First-principles data

crystal, space group, theory, result
As₂SrZn₂, P3̄m1, "full matrix elements in PBEsol, on HSE06's bands", electron mobility μe (full matrix elements) 330 cm² V⁻¹ s⁻¹
Ge₃Nb₂Ti₃, P6₃/mcm, r2SCAN, modulus of rigidity (G) 67 GPa; Young's modulus E 176 GPa